Computed values

| Compound | Space group | System | Method | Result |
|---|---|---|---|---|
| hexagonal Ba₅Ga₅Al | P6̄m2, no. 187 | - | GGA-PBEsol | volume 30.1 Å^3/atom |
| trigonal ordered Sn₀.₃₇₅Si₀.₆₂₅C | P3m1, no. 156 | at 1.5 GPa | LDA | N(E) within ~0.4 eV of E_F 0.185 states/eV per atom |